| formula | system | theory | remark | result |
|---|---|---|---|---|
| gaseous [Zn(NMe2)2]2 | - | PBE0-D3(BJ) | - | total dipole moment 0.04 D; HOMO level -5.30 eV; theoretical ε_LUMO − ε_HOMO 4.82 eV; ZPE 858.6 kJ mol⁻¹; S°_298 642 J/(mol K); strongest infrared absorption peak, harmonic wavenumber 2936 1/cm |
| gaseous AlH(SiMe3) | name: hydrido(trimethylsilyl)aluminium | ωB97M-V without VV10//ωB97X-D3(BJ) | - | permanent electric dipole moment 1.06 D |
| gaseous NCl | name: nitrogen monochloride | ωB97M-V without VV10//ωB97X-D3(BJ) | - | permanent electric dipole moment 1.19 D |
| isolated Ru⁰–Ba⁰ atom pair | lowest electronic state found, positive if the Ba end is positive | scalar-relativistic r²SCAN | - | dipole moment with the atoms 1.4 Å apart 0.18 D; dipole moment with the atoms 1.5 Å apart 0.52 D; dipole moment with the atoms 1.6 Å apart 0.98 D; dipole moment with the atoms 1.8 Å apart 2.08 D; dipole moment with the atoms 2 Å apart 3.21 D; dipole moment with the atoms 2.2 Å apart 5.86 D |
| gaseous WOF4(NH3) | - | PBE0-D3(BJ) | - | total dipole moment 5.00 D; HOMO level -10.16 eV; theoretical ε_LUMO − ε_HOMO 7.06 eV; ZPE 135.4 kJ mol⁻¹; S°_298 390 J/(mol K); strongest infrared absorption peak, harmonic wavenumber 675 1/cm |
| gaseous MnCp(CO)2(OH2) | - | PBE0-D3(BJ) | - | total dipole moment 3.74 D; HOMO level -5.79 eV; theoretical ε_LUMO − ε_HOMO 4.60 eV; ZPE 336.9 kJ mol⁻¹; S°_298 437 J/(mol K); strongest infrared absorption peak, harmonic wavenumber 1998 1/cm |
| gaseous BaCl2 | - | PBE0-D3(BJ) | - | total dipole moment 6.98 D; HOMO level -7.61 eV; theoretical ε_LUMO − ε_HOMO 5.78 eV; ZPE 3.5 kJ mol⁻¹; S°_298 315 J/(mol K); strongest infrared absorption peak, harmonic wavenumber 272 1/cm |
| gaseous ReF | name: rhenium monofluoride | ωB97M-V without VV10//ωB97X-D3(BJ) | a ground state's spin is unsure | permanent electric dipole moment 2.37 D |
| gaseous PtBr3 | name: platinum tribromide | ωB97M-V without VV10//ωB97X-D3(BJ) | - | permanent electric dipole moment 1.15 D |
| gaseous AlH3(py) | py: pyridine | PBE0-D3(BJ) | - | total dipole moment 7.24 D; HOMO level -7.08 eV; theoretical ε_LUMO − ε_HOMO 4.93 eV; ZPE 292.8 kJ mol⁻¹; S°_298 364 J/(mol K); strongest infrared absorption peak, harmonic wavenumber 760 1/cm |
| isolated Ca⁰–Tl⁰ atom pair | lowest electronic state found, positive if the Tl end is positive | scalar-relativistic r²SCAN | - | dipole moment with the atoms 0.3 Å apart 2.83 D; dipole moment with the atoms 0.35 Å apart 3.04 D; dipole moment with the atoms 0.4 Å apart 0.82 D; dipole moment with the atoms 0.45 Å apart -1.75 D; dipole moment with the atoms 0.5 Å apart -2.24 D; dipole moment with the atoms 0.6 Å apart -4.01 D |
| gaseous RuH(OH)(CO)4 | - | ωB97X-D3(BJ) | - | magnitude of the dipole moment 2.18 D |
| gaseous [ScF3]2 | - | PBE0-D3(BJ) | - | total dipole moment 0.01 D; HOMO level -11.44 eV; theoretical ε_LUMO − ε_HOMO 9.24 eV; ZPE 35.8 kJ mol⁻¹; S°_298 427 J/(mol K); strongest infrared absorption peak, harmonic wavenumber 735 1/cm |
| gaseous Hf(NHSi(OSiH3)3)Cl3 | - | ωB97X-D3(BJ) | - | magnitude of the dipole moment 3.83 D |
| gaseous 1-C4F8 | name: octafluoro-1-butene | ωB97M-V without VV10//ωB97X-D3(BJ) | - | permanent electric dipole moment 0.98 D; isotropic static electronic polarizability 8.47 Å^3 |
| gaseous RhCp(CO)(OH2) | - | PBE0-D3(BJ) | - | total dipole moment 2.99 D; HOMO level -4.88 eV; theoretical ε_LUMO − ε_HOMO 3.50 eV; ZPE 308.2 kJ mol⁻¹; S°_298 417 J/(mol K); strongest infrared absorption peak, harmonic wavenumber 2041 1/cm |
| gaseous MoO2(acac)2 | acac: acetylacetonato | PBE0-D3(BJ) | - | total dipole moment 6.68 D; HOMO level -7.14 eV; theoretical ε_LUMO − ε_HOMO 5.04 eV; ZPE 611.2 kJ mol⁻¹; S°_298 602 J/(mol K); strongest infrared absorption peak, harmonic wavenumber 1581 1/cm |
| gaseous MgCl | name: magnesium monochloride | ωB97M-V without VV10//ωB97X-D3(BJ) | - | permanent electric dipole moment 3.64 D |
| gaseous Hf(NHSiH2NHSiH2Cl)Cp2Cl | - | ωB97X-D3(BJ) | - | magnitude of the dipole moment 2.43 D |
| gaseous Co(C15H27Si)(C6H10) (C15H27Si has SMILES Cc1c(C)c([Si](C)(C)C(C)(C)C)[c-](C)c1C, C6H10 has SMILES C=C(C)C(=C)C) | from the crystal with space group P-1, 2 formula units per primitive cell, hypothetical packing copied from the Rh analogue | rev-vdW-DF2 | - | dipole moment magnitude 1.87 D; average length of the Co–C bonds 2.029 Å |
| gaseous B(SH)2 | name: bis(sulfanyl)boron | ωB97M-V without VV10//ωB97X-D3(BJ) | - | permanent electric dipole moment 0.87 D |
| gaseous AlH(OtBu) | name: (tert-butoxo)hydridoaluminium | ωB97M-V without VV10//ωB97X-D3(BJ) | - | permanent electric dipole moment 1.52 D |
| gaseous BH2(NH3) | name: amminedihydridoboron | ωB97M-V without VV10//ωB97X-D3(BJ) | - | permanent electric dipole moment 5.57 D |
| gaseous TeCl(NCO) | - | PBE0-D3(BJ) | - | total dipole moment 2.35 D; HOMO level -6.67 eV; theoretical ε_LUMO − ε_HOMO 3.96 eV; ZPE 36.9 kJ mol⁻¹; S°_298 354 J/(mol K); strongest infrared absorption peak, harmonic wavenumber 2324 1/cm |
| isolated C⁰–Ar⁰ atom pair | lowest electronic state found, positive if the Ar end is positive | scalar-relativistic r²SCAN | - | dipole moment with the atoms 0.35 Å apart -4.70 D; dipole moment with the atoms 0.4 Å apart -4.60 D; dipole moment with the atoms 0.45 Å apart -4.52 D; dipole moment with the atoms 0.5 Å apart -4.44 D; dipole moment with the atoms 0.6 Å apart -2.03 D; dipole moment with the atoms 0.7 Å apart 1.55 D |
| gaseous Hf(NMe2)2(OH)2 | - | PBE0-D3(BJ) | - | total dipole moment 0.25 D; HOMO level -5.83 eV; theoretical ε_LUMO − ε_HOMO 5.46 eV; ZPE 491.8 kJ mol⁻¹; S°_298 530 J/(mol K); strongest infrared absorption peak, harmonic wavenumber 2968 1/cm |
| gaseous AlH3(NEtMe2) | name: (ethyldimethylamine)trihydridoaluminium (DMEAA) | ωB97M-V without VV10//ωB97X-D3(BJ) | - | permanent electric dipole moment 5.30 D |
| gaseous SiMe3(NCO) | - | PBE0-D3(BJ) | - | total dipole moment 3.16 D; HOMO level -8.15 eV; theoretical ε_LUMO − ε_HOMO 7.77 eV; ZPE 327.4 kJ mol⁻¹; S°_298 409 J/(mol K); strongest infrared absorption peak, harmonic wavenumber 2415 1/cm |
| gaseous InMe2(Me-amd) | Me-amd: N,N'-dimethylacetamidinato | PBE0-D3(BJ) | - | total dipole moment 2.10 D; HOMO level -5.78 eV; theoretical ε_LUMO − ε_HOMO 5.42 eV; ZPE 529.2 kJ mol⁻¹; S°_298 512 J/(mol K); strongest infrared absorption peak, harmonic wavenumber 1607 1/cm |
| gaseous TaCl3(NH2) | name: amidotrichlorotantalum | ωB97M-V without VV10//ωB97X-D3(BJ) | - | permanent electric dipole moment 2.75 D |
| gaseous W(CO)4(OH2) | name: aquatetracarbonyltungsten | ωB97M-V without VV10//ωB97X-D3(BJ) | - | permanent electric dipole moment 8.86 D |
| isolated Cr⁰–Br⁰ atom pair | lowest electronic state found, positive if the Br end is positive | scalar-relativistic r²SCAN | - | dipole moment with the atoms 0.6 Å apart 2.76 D; dipole moment with the atoms 0.7 Å apart 1.96 D; dipole moment with the atoms 0.8 Å apart 1.46 D; dipole moment with the atoms 0.9 Å apart 0.51 D; dipole moment with the atoms 1 Å apart -0.05 D; dipole moment with the atoms 1.1 Å apart 0.30 D |